Calculated properties

Within r²SCAN with HSE06 band edges, hydrogen at an interstitial site in Rb3AuGe4 in Pmmn (at the chemical potential limit most favorable to the defect) (remark: further charges may be stable) is found to have a ΔHf (EF = E_VBM + Eg/2) of 1.33 eV. Within DFT (r2SCAN), the (1 1 0) surface of gadolinium dodecaboride in Fm-3m (terminated by half a layer of GdB2, with 5 B beneath) is found to have a vacuum work function of 4.02 eV. Within r²SCAN+rVV10, Sr3AgGa in Cmcm is found to have an exfoliation energy of 49.8 meV Å⁻², an energy per atom required to isolate a layer from the bulk of 153 meV atom⁻¹, a monolayer DOS at EF of 0.51 per eV per atom, a work function W of the 2D sheet of 2.80 eV and a layer thickness between outermost atomic planes of 7.48 Å. Within r²SCAN+rVV10, the (1 -1 1) surface of C18H20Cu2I2N2O4S2 in P-1 (terminated by half a layer of H2I2, with H beneath) is found to have a tensile surface stress τ averaged over in-plane directions of -0.1 N/m. Within DFT (r2SCAN), the (1 -1 0) surface of Magnéli phase V8O15 (terminated by half a layer of O, with half a layer of V, 2 O, V, half a layer of O and O beneath) is found to have an E_surf of 0.88 J m⁻². Chlorine replacing oxygen in Hf3O3N2 in Cm (Wyckoff site 2a, x = 0.81, y = 0, z = 0.32) was studied in r²SCAN with HSE06 band edges, where its zero-phonon line for hole capture in charge state 0 equals 3.54 eV, its relaxation energy for hole capture in charge state 0 equals 0.97 eV, its average phonon energy ⟨ħω⟩ for hole trapping at a defect of charge 0 equals 44 meV, its HR factor S, lower limit (h⁺ capture, charge state 0) equals 21.9, its classical barrier for nonradiative hole capture in charge state 0 equals 1.69 eV and its Eem (radiative h⁺ capture, initial charge 0) equals 2.57 eV. Within hybrid DFT (HSE06), the (100) surface of Ba2SrBN3 in P4/mmm (ending in half a plane of Ba2N over SrBN2, from the bulk band edges) (remark: The ionisation energy lies outside the usual range, so it may be wrong) is found to have an IP of 1.74 eV. Within r²SCAN with HSE06 band edges, a palladium vacancy defect in Ca2PdO4 in Pbam (Δμ from equilibrium with the host's decomposition products) (remark: further charges may be stable) is found to have a defect formation energy of the -4 charge state for EF at the valence band edge of 12.29 eV.